Q: What does r2SCAN+rVV10 give for a 4-atom In cluster on Ru(0001), with a full layer of H in fcc hollows (best structure from the search, no reaction with the substrate) (remark: this method missed its lab check)?
A: The binding energy per atom against isolated adatoms (positive if bound) is 0.06 eV, the energy to detach one atom as an isolated adatom is 0.08 eV, the binding energy per atom against free atoms (positive if bound) is 2.62 eV and the energy to split into adsorbed clusters of 2 and 2 atoms is 0.17 eV.

Q: What does DFT-PBEsol give for a 5-atom tantalum nucleus on the surface of monolayer WSe2 (best structure from the search, no reaction with the substrate) (remark: the same calculation in r2SCAN+rVV10 missed its lab check; rests on an intact structure that is metastable against reacting with the surface)?
A: The binding energy per atom against isolated adatoms (positive if bound) is 3.47 eV, the energy to detach one atom as an isolated adatom is 4.67 eV, the energy per atom relative to the bulk metal is 3.10 eV, the binding energy per atom against free atoms (positive if bound) is 5.83 eV and the energy to split into adsorbed clusters of 3 and 2 atoms is 6.19 eV.

Q: What does DFT-PBEsol give for Cu(100)-supported W6 cluster (best structure from the search, no reaction with the substrate) (remark: the same calculation in r2SCAN+rVV10 missed its lab check; rests on an intact structure that is metastable against reacting with the surface)?
A: The binding energy per atom against isolated adatoms (positive if bound) is 2.75 eV, the energy to detach one atom as an isolated adatom is 3.08 eV, the energy per atom relative to the bulk metal is 2.24 eV, the binding energy per atom against free atoms (positive if bound) is 6.90 eV, the energy to split into adsorbed clusters of 4 and 2 atoms is 2.41 eV and the energy to split into adsorbed clusters of 3 and 3 atoms is 2.91 eV.

Q: What does HSE06+D3(BJ)//r2SCAN+rVV10 give for a 6-atom Ir cluster on monolayer MoS2 (lowest form found, unreacted with the surface) (remark: the same calculation in r2SCAN+rVV10 missed its lab check; the program warned about an electronic state)?
A: The binding energy per atom against isolated adatoms (positive if bound) is 1.36 eV and the binding energy per atom against free atoms (positive if bound) is 4.44 eV.

Task: estimate the HSE06+D3(BJ)//r2SCAN+rVV10 result for Al_6 cluster on Si(111):H with each top-layer Si atom bonded to one H (best structure from the search, no reaction with the substrate) (remark: the same calculation in r2SCAN+rVV10 missed its lab check; a larger cell may hold a lower, longer shape; rests on an intact structure that is metastable against reacting with the surface; the program warned about an electronic state; the heaped form may be barely stable, or a saddle).
Answer: binding energy per atom against isolated adatoms (positive if bound) 1.11 eV

Q: What does RPBE give for a 2-atom Co cluster on bare ZrN(100) (lowest form found, unreacted with the surface) (remark: the same calculation in r2SCAN+rVV10 missed its lab check)?
A: The binding energy per atom against isolated adatoms (positive if bound) is 0.41 eV, the energy to detach one atom as an isolated adatom is 0.82 eV, the energy per atom relative to the bulk metal is 1.47 eV and the binding energy per atom against free atoms (positive if bound) is 2.88 eV.

Q: What does rev-vdW-DF2 give for Ru_2 cluster on the clean m-ZrO2(-111) surface (best structure from the search, no reaction with the substrate) (remark: the same calculation in r2SCAN+rVV10 missed its lab check; rests on an intact structure that is metastable against reacting with the surface)?
A: The binding energy per atom against isolated adatoms (positive if bound) is 0.67 eV and the energy to detach one atom as an isolated adatom is 1.34 eV.

Task: estimate the DFT-PBEsol result for Ta(110)-supported In3 cluster (best structure from the search, no reaction with the substrate) (remark: the same calculation in r2SCAN+rVV10 missed its lab check).
Answer: binding energy per atom against isolated adatoms (positive if bound) 0.22 eV, energy to detach one atom as an isolated adatom 0.42 eV and binding energy per atom against free atoms (positive if bound) 3.31 eV

Task: estimate the r2SCAN+rVV10 result for an adsorbed manganese cluster of 2 atoms on clean TiN(100) (best structure from the search, no reaction with the substrate) (remark: this method missed its lab check).
Answer: binding energy per atom against isolated adatoms (positive if bound) 0.44 eV, energy to detach one atom as an isolated adatom 0.88 eV and binding energy per atom against free atoms (positive if bound) 2.04 eV

Task: estimate the RPBE result for W(110)-supported In5 cluster (best structure from the search, no reaction with the substrate) (remark: the same calculation in r2SCAN+rVV10 missed its lab check).
Answer: binding energy per atom against isolated adatoms (positive if bound) 0.15 eV, energy to detach one atom as an isolated adatom 0.20 eV, binding energy per atom against free atoms (positive if bound) 2.70 eV and energy to split into adsorbed clusters of 3 and 2 atoms 0.32 eV

Task: estimate the DFT-PBEsol result for a 2-atom Mo cluster on monolayer MoSe2 (lowest form found, unreacted with the surface) (remark: the same calculation in r2SCAN+rVV10 missed its lab check; rests on an intact structure that is metastable against reacting with the surface).
Answer: binding energy per atom against isolated adatoms (positive if bound) 1.72 eV, energy to detach one atom as an isolated adatom 3.45 eV, energy per atom relative to the bulk metal 4.12 eV and binding energy per atom against free atoms (positive if bound) 3.00 eV

Q: What does HSE06+D3(BJ)//r2SCAN+rVV10 give for a 4-atom Cu cluster on bare InP(110) (lowest form found, unreacted with the surface) (remark: the same calculation in r2SCAN+rVV10 missed its lab check; an atom lies within the surface; includes the cost of raising sunken adatoms to the surface; rests on an intact structure that is metastable against reacting with the surface)?
A: The binding energy per atom against isolated adatoms (positive if bound) is 0.58 eV.

Task: estimate the r2SCAN+rVV10 result for Rh(111)-supported Mo2 cluster (best structure from the search, no reaction with the substrate) (remark: this method missed its lab check; the slab's magnetism may be an artefact).
Answer: binding energy per atom against isolated adatoms (positive if bound) 0.01 eV, energy to detach one atom as an isolated adatom 0.02 eV, energy per atom relative to the bulk metal 1.45 eV and binding energy per atom against free atoms (positive if bound) 4.53 eV

Task: estimate the DFT-PBEsol result for Ta_2 cluster on the bare buckled-dimer Ge(100) surface in its p(2×2) cell (lowest-energy isomer located, incl. any surface reaction) (remark: the same calculation in r2SCAN+rVV10 missed its lab check; may include a change of the surface itself; it reacts with the surface, and a lower structure may well be missing).
Answer: binding energy per atom against isolated adatoms (positive if bound) 0.33 eV, energy per atom relative to the bulk metal 1.29 eV and binding energy per atom against free atoms (positive if bound) 7.64 eV

Q: What does RPBE give for a 4-atom Cu cluster on bare cubic TaN(100), distorted (lowest form found, unreacted with the surface) (remark: the same calculation in r2SCAN+rVV10 missed its lab check; a soft, vacancy-free slab, unlike the real crystal)?
A: The binding energy per atom against isolated adatoms (positive if bound) is 0.51 eV, the energy to detach one atom as an isolated adatom is 0.91 eV, the energy per atom relative to the bulk metal is 0.81 eV, the binding energy per atom against free atoms (positive if bound) is 2.23 eV and the energy to split into adsorbed clusters of 2 and 2 atoms is 1.12 eV.

Task: estimate the DFT-PBEsol result for Ta_5 cluster on the clean m-HfO2(-111) surface (best structure from the search, no reaction with the substrate) (remark: the same calculation in r2SCAN+rVV10 missed its lab check; rests on an intact structure that is metastable against reacting with the surface).
Answer: binding energy per atom against isolated adatoms (positive if bound) 2.66 eV, energy to detach one atom as an isolated adatom 3.65 eV and energy to split into adsorbed clusters of 3 and 2 atoms 3.93 eV

Task: estimate the DFT-PBEsol result for Mo(110)-supported Au4 cluster (best structure from the search, no reaction with the substrate) (remark: the same calculation in r2SCAN+rVV10 missed its lab check; a larger cell may hold a lower, longer shape).
Answer: binding energy per atom against isolated adatoms (positive if bound) 0.10 eV, energy to detach one atom as an isolated adatom 0.16 eV, energy per atom relative to the bulk metal -0.44 eV, binding energy per atom against free atoms (positive if bound) 4.17 eV and energy to split into adsorbed clusters of 2 and 2 atoms 0.22 eV

Task: estimate the r2SCAN+rVV10 result for a 2-atom Mo cluster on α-cristobalite SiO2(101) with 4.9 Si-H per nm² (lowest form found, unreacted with the surface) (remark: this method missed its lab check; rests on an intact structure that is metastable against reacting with the surface).
Answer: binding energy per atom against isolated adatoms (positive if bound) 1.27 eV, energy to detach one atom as an isolated adatom 2.54 eV, energy per atom relative to the bulk metal 4.48 eV and binding energy per atom against free atoms (positive if bound) 1.51 eV

Task: estimate the DFT-PBEsol result for a 6-atom In cluster on hydroxylated α-Al2O3(0001), with 15.3 bridging OH per nm² (best structure from the search, no reaction with the substrate) (remark: the same calculation in r2SCAN+rVV10 missed its lab check).
Answer: binding energy per atom against isolated adatoms (positive if bound) 1.03 eV, energy to detach one atom as an isolated adatom 1.69 eV, binding energy per atom against free atoms (positive if bound) 1.90 eV, energy to split into adsorbed clusters of 4 and 2 atoms 2.12 eV and energy to split into adsorbed clusters of 3 and 3 atoms 2.64 eV

Q: What does HSE06+D3(BJ)//r2SCAN+rVV10 give for Ru_4/1T-PtSe2 (monolayer) (best structure from the search, no reaction with the substrate) (remark: the same calculation in r2SCAN+rVV10 missed its lab check; rests on an intact structure that is metastable against reacting with the surface)?
A: The binding energy per atom against isolated adatoms (positive if bound) is 0.55 eV, the binding energy per atom against free atoms (positive if bound) is 3.27 eV and the energy to split into adsorbed clusters of 2 and 2 atoms is 1.76 eV.

Task: estimate the rev-vdW-DF2 result for a 2-atom Mo cluster on bare Si0.5Ge0.5(100), with buckled dimers (p(2×2)) (best structure from the search, no reaction with the substrate) (remark: the same calculation in r2SCAN+rVV10 missed its lab check; may include a change of the surface itself; an atom lies within the surface; rests on an intact structure that is metastable against reacting with the surface).
Answer: binding energy per atom against isolated adatoms (positive if bound) 0.52 eV and energy to detach one atom as an isolated adatom 1.05 eV

Q: What does HSE06+D3(BJ)//r2SCAN+rVV10 give for an adsorbed molybdenum cluster of 6 atoms on clean AlN(10-10) (best structure from the search, no reaction with the substrate) (remark: the same calculation in r2SCAN+rVV10 missed its lab check; a larger cell may hold a lower, longer shape; the flat form isn't level)?
A: The binding energy per atom against isolated adatoms (positive if bound) is 1.74 eV, the binding energy per atom against free atoms (positive if bound) is 4.09 eV and the energy to split into adsorbed clusters of 4 and 2 atoms is 2.53 eV.

Q: What does RPBE give for a 5-atom Cu cluster on bare WC(0001), ending in W (lowest form found, unreacted with the surface) (remark: the same calculation in r2SCAN+rVV10 missed its lab check)?
A: The binding energy per atom against isolated adatoms (positive if bound) is 0.17 eV, the energy to detach one atom as an isolated adatom is 0.31 eV, the energy per atom relative to the bulk metal is -0.04 eV, the binding energy per atom against free atoms (positive if bound) is 3.08 eV and the energy to split into adsorbed clusters of 3 and 2 atoms is 0.51 eV.

Q: What does DFT-PBEsol give for a 3-atom Ni cluster on bare tetragonal W2N(001), of the β-Mo2N type (lowest form found, unreacted with the surface) (remark: the same calculation in r2SCAN+rVV10 missed its lab check; rests on an intact structure that is metastable against reacting with the surface; the surface is metastable, as it has a lower form)?
A: The binding energy per atom against isolated adatoms (positive if bound) is 0.02 eV, the energy to detach one atom as an isolated adatom is 0.54 eV, the energy per atom relative to the bulk metal is 0.20 eV and the binding energy per atom against free atoms (positive if bound) is 5.26 eV.

Task: estimate the rev-vdW-DF2 result for a 6-atom Mn cluster on graphene (lowest form found, unreacted with the surface) (remark: the same calculation in r2SCAN+rVV10 missed its lab check; a cluster changed between flat and heaped in this method; the flat form may be barely stable, or a saddle).
Answer: binding energy per atom against isolated adatoms (positive if bound) 1.62 eV, energy to detach one atom as an isolated adatom 2.66 eV, binding energy per atom against free atoms (positive if bound) 1.81 eV, energy to split into adsorbed clusters of 4 and 2 atoms 3.30 eV and energy to split into adsorbed clusters of 3 and 3 atoms 3.41 eV

Task: estimate the RPBE result for a 3-atom Ru cluster on bare β-Mo2N(001) (lowest form found, unreacted with the surface) (remark: the same calculation in r2SCAN+rVV10 missed its lab check; rests on an intact structure that is metastable against reacting with the surface).
Answer: binding energy per atom against isolated adatoms (positive if bound) 0.07 eV, energy to detach one atom as an isolated adatom 0.46 eV, energy per atom relative to the bulk metal 1.41 eV and binding energy per atom against free atoms (positive if bound) 4.57 eV

Q: What does DFT-PBEsol give for Ag(111)-supported Pt6 cluster (best structure from the search, no reaction with the substrate) (remark: the same calculation in r2SCAN+rVV10 missed its lab check)?
A: The binding energy per atom against isolated adatoms (positive if bound) is 1.03 eV, the energy per atom relative to the bulk metal is 1.14 eV and the energy to split into adsorbed clusters of 3 and 3 atoms is 2.52 eV.

Task: estimate the r2SCAN+rVV10 result for Ti_2 cluster on uncovered β-Si3N4(0001) (lowest-energy isomer located, incl. any surface reaction) (remark: this method missed its lab check; it reacts with the surface, and a lower structure may well be missing; the surface is metastable, as it has a lower form).
Answer: binding energy per atom against isolated adatoms (positive if bound) -0.16 eV, energy per atom relative to the bulk metal -1.33 eV and binding energy per atom against free atoms (positive if bound) 6.20 eV